ZrTi3O8 (C222) by PBE => lattice parameter a 5.444 Å, unit-cell edge length b 10.02 Å, lattice constant c 5.451 Å, theoretical density 4.053 g/cm^3, average nearest-neighbor distance 1.954 Å, minimum first-shell distance around Zr 2.059 Å
rhombohedral Cd3Mg4S4Se3 (R3m, No. 160), under biaxial strain of -1.2% in the (11-20) plane by PBEsol => (11-20) out-of-plane strain 1.229 %
HfSiO4 (F-43m), on the lattice of TiSiO4 by PBE => average nearest-neighbor distance 1.625 Å, ⟨d⟩ from the Hf site to its 4 NNs 1.866 Å
hexagonal TaGe (P63/mmc, No. 194), at 4.5 gigapascals by PBE => calculated Eg 0.00 eV
trigonal Ga2AlSbAs2 (P3m1, No. 156) by PET-OMAD-S (machine-learned potential) (remark: without LO-TO splitting) => top zone-centre optical mode 354 1/cm
L12 lanthanum tristannide, ε_[001] = +2.25%, uniaxial by r2SCAN => strain energy Es 1.716 meV/atom, tension-positive uniaxial stress 0.926 GPa
monoclinic AsB3O6 (C2, No. 5) by PBEsol (remark: doubtful) => lattice parameter a 6.896 Å, unit-cell edge length b 5.223 Å
YSiGeNbSe8 (I-4m2) by LDA => formation energy from the elements -0.60 eV per atom
orthorhombic BaMg14Ga (Amm2, No. 38), under biaxial strain of -0.5% in the (010) plane by LDA => mean density of states in a window of roughly ±0.4 eV centred on EF 0.476 states/eV per atom, strain energy Es 0.146 meV/atom, mean in-plane normal stress in the tension-positive convention -0.289 GPa
hexagonal Na3N (sodium nitride) (P6/mmm, No. 191), [0001]–[1-100] shear strain: +1.12% by PBEsol => strain energy Es 0.075 meV/atom, shear stress τ 0.109 GPa
CoCu (Fd-3m) by PBEsol => mean density of states in a window of roughly ±0.4 eV centred on EF 0.944 states/eV per atom, spin polarization near EF -65.80 %, largest on-site spin moment 1.585 μB, total energy with respect to the R-3m-ordered phase -5.116 meV/atom
monoclinic nickel tungstate, under biaxial strain of -3% in the (100) plane by PBEsol => magnetic moment 0.33 μ_B/atom
monoclinic B2PAs (Pm, No. 6) by LDA => V/N 12.4 Å³/atom
LiMgP (P4/nmm) by PBE (remark: without LO-TO splitting) => top zone-centre optical mode 382 1/cm
hexagonal MoAs (molybdenum monoarsenide) (P63/mmc, No. 194) by revTPSS (remark: doubtful: it includes the strain energy of another functional's geometry) => formation energy from the elements -0.28 eV per atom
monoclinic Ga6N5P (Cm, No. 8) by GFN1-xTB (tight binding) => V/N 14.6 Å³/atom